Simulation summary

- 4H-silicon carbide (P6₃mc), Pd-for-Si substitution, 4H polytype, charge -1, spin 3/2, on the hexagonal site of Si, about C3v symmetry, nucleus: C with 4 Si at 1.88 to 1.89 Å, 4.77 Å from the atom with the most spin, mean of 3 alike: hybrid DFT (HSE06) isotropic HFCC for ¹³C 5.35 MHz, dipolar part of the ¹³C hyperfine interaction, (A∥ − A_iso)/2 0.94 MHz, spin density integrated over the atom's Voronoi cell 0.025 electrons, s-projected spin magnetization within the atom's PAW sphere 0.003 electrons, site-projected net spin of p character (PAW sphere) 0.013 electrons
- cubic diamond (carbon), pair made of a C interstitial and Al at a substitutional site, charge 0, spin 1/2, about C1 symmetry, nucleus: C with 3 C at 1.33 to 1.44 Å, part of the defect and with the most spin: DD-PBE0 on HSE06 geometries isotropic HFCC for ¹³C 80.6 MHz, dipolar part of the ¹³C hyperfine interaction, (A∥ − A_iso)/2 79.6 MHz, spin density integrated over the atom's Voronoi cell 0.656 electrons